DFT results

orthorhombic ZnGaSnSb3 in No. 20 / r²SCAN+rVV10 / bulk modulus 52 GPa
monoclinic ScTi4N6 in No. 12 / DFT (r2SCAN) / total magnetic moment per atom 0.0 μB per atom